{"formula": "a bilayer of α-In2Se3 (fourfold side down) on α-In2Se3 (fourfold side up) with its upper layer shifted 1/6 of the cell's long diagonal from AcBbA AbBcA stacking", "case": "at +4% biaxial strain, sites lettered from the bottom, anions in capitals, AcBbA BcCaB is at 1/3", "xc": "r²SCAN+rVV10", "remark": "not checked against measurements", "relative energy (AcBbA BcCaB stacking taken as zero) [meV per unit cell]": 67.81, "interlayer separation measured between the facing planes of atoms [Å]": 3.380, "electrostatic potential of the top vacuum region relative to the bottom one [mV]": 1.4}